- hexagonal CsB4CN3 (P63/mmc, No. 194): r²SCAN enthalpy of formation -1.0 eV/atom
- trigonal Ti4NbGe3 (P-31m, No. 162): r²SCAN enthalpy of formation -0.7 eV/atom
- orthorhombic Sr2CuO2I (Pmmn, No. 59): r2SCAN+rVV10 enthalpy of formation -2.1 eV/atom
- RhB (P-6m2): r²SCAN enthalpy of formation -0.3 eV/atom
- orthorhombic PdAuSn2 (Pnnm, No. 58): r²SCAN enthalpy of formation -0.3 eV/atom
- tetragonal LaRu2Si2 (I4/mmm, No. 139): r²SCAN enthalpy of formation -0.9 eV/atom
- orthorhombic BaAuP (Cmcm, No. 63): r2SCAN+rVV10 enthalpy of formation -1.0 eV/atom
- LaMgPbSb (P4/nmm): r²SCAN enthalpy of formation -0.7 eV/atom
- CsSrH3 (Pm-3m): r2SCAN+rVV10 enthalpy of formation -0.5 eV/atom
- tetragonal BaSeS (P4/mmm, No. 123): r2SCAN+rVV10 enthalpy of formation -1.6 eV/atom
- orthorhombic BaYPb (Pnma, No. 62): GGA-PBE enthalpy of formation -0.4 eV/atom
- rhombohedral GeAs2Te4 (R-3m, No. 166): r2SCAN+rVV10 enthalpy of formation 0.0 eV/atom
- monoclinic YSnF7 (P21/c, No. 14): r²SCAN enthalpy of formation -3.5 eV/atom
- tetragonal Mo4ZnB4 (P-4m2, No. 115): r2SCAN+rVV10 enthalpy of formation -0.5 eV/atom
- tetragonal Th2Ge2As (I4/mmm, No. 139): r2SCAN+rVV10 enthalpy of formation -0.9 eV/atom
- tetragonal KPt4Ga4 (I4/m, No. 87): r2SCAN+rVV10 enthalpy of formation -0.5 eV/atom